Computed values

| Formula | Space group | Theory | Highest linear electro-optical (Pockels) coefficient [pm/V] | Maximum electro-optic figure of merit n³r [pm/V] | Largest n³r divided by the dielectric constant along the field [pm/V] |
|---|---|---|---|---|---|
| rhombohedral Ag<sub>3</sub>PO<sub>4</sub> | R3c, No. 161 | r²SCAN | 3.92 | 33.4 | 1.97 |
| monoclinic AlAs<sub>3</sub>O<sub>9</sub> | Cc, No. 9 | r²SCAN | 1.23 | 6.37 | 0.97 |
| orthorhombic scandium titanium oxide Sc<sub>2</sub>TiO<sub>5</sub> | Cmc2<sub>1</sub>, No. 36 | r²SCAN | 3.65 | 33.2 | 1.54 |
| enargite-type Cu<sub>3</sub>PS<sub>4</sub> | - | r²SCAN | 2.02 | 54.3 | 5.33 |
| trigonal zinc titanium nitride ZnTiN<sub>2</sub> | P3m1, No. 156 | r²SCAN | 30.6 | 994 | 7.64 |
| SrCa2WN4 | Pmn21 | r²SCAN | 3.21 | 32.6 | 2.84 |
| rhombohedral ScAsO<sub>3</sub> | R3m, No. 160 | r²SCAN | 6.08 | 40.8 | 5.50 |
| tetragonal Ba<sub>4</sub>SbAsO | I4mm, No. 107 | r2SCAN and r2SCAN+rVV10 | 5.52 | 114 | 6.93 |
| orthorhombic SnB<sub>4</sub>S<sub>7</sub> | Pmn2<sub>1</sub>, No. 31 | r²SCAN | 3.99 | 67.6 | 5.97 |
| orthorhombic strontium magnesium bismuth antimonide Sr<sub>2</sub>MgBiSb | Cmc2<sub>1</sub>, No. 36 | r2SCAN and r2SCAN+rVV10 | 1.38 | 35.9 | 2.39 |
| tetragonal BaSrCu<sub>2</sub>S<sub>2</sub>F<sub>2</sub> | P4mm, No. 99 | r²SCAN | 1.72 | 22.2 | 1.92 |
| monoclinic Ag<sub>2</sub>In<sub>2</sub>TeS<sub>3</sub> | C2, No. 5 | r2SCAN and r2SCAN+rVV10 | 6.24 | 129 | 12.0 |
| rhombohedral lanthanum tungsten nitride LaWN<sub>3</sub> | R3c, No. 161 | r²SCAN | 23.4 | 874 | 16.8 |
| orthorhombic gallium aluminum oxide GaAlO<sub>3</sub> | Pna2<sub>1</sub>, No. 33 | r²SCAN | 0.88 | 5.62 | 0.39 |
| rhombohedral strontium bismuth tin oxide SrBi<sub>2</sub>SnO<sub>6</sub> | R3, No. 146 | r²SCAN | 23.2 | 266 | 7.91 |
| monoclinic BaAu<sub>2</sub>GeSe<sub>2</sub>S<sub>2</sub> | C2, No. 5 | r2SCAN and r2SCAN+rVV10 | 6.45 | 104 | 7.70 |